Simulation summary

the reaction SiCl2(CH3)2* → SiCl2CH3* + CH3* on Cu(111)
functional: r2SCAN+rVV10//rev-vdW-DF2
remark: not checked against measurements
reaction energy (each species adsorbed separately): 0.20 eV

the gas-phase reaction CoCp2 + SiF(OSiH3)3 → CoCpF + Si(OSiH3)3(cyclo[CHCHCHCHCH]), second reactant: a molecular model of a fluoride; surface modeled: silica
functional: ωB97M-V//ωB97X-D3(BJ)
remark: not checked against measurements
reaction enthalpy at 298 K: 170.8 kJ/mol
Gibbs energy of reaction at 100 °C and 1 bar: 157.2 kJ/mol
Gibbs energy of reaction at 200 °C and 1 bar: 153.6 kJ/mol
Gibbs energy of reaction at 300 °C and 1 bar: 150.1 kJ/mol
Gibbs energy of reaction at 400 °C and 1 bar: 146.6 kJ/mol